| compound | symmetry | method | result |
|---|---|---|---|
| Ce2Sc3Si4 | Pnma, #62 | r2SCAN | V/N 21 Å^3/atom |
| RbGaZrCl6 | P-31c, #163 | r²SCAN+rVV10 | nearest-neighbour bond length d(Zr–Cl) 2.48 Å; nearest-neighbour bond length d(Ga–Cl) 2.94 Å; nearest-neighbour bond length d(Rb–Cl) 3.22 Å |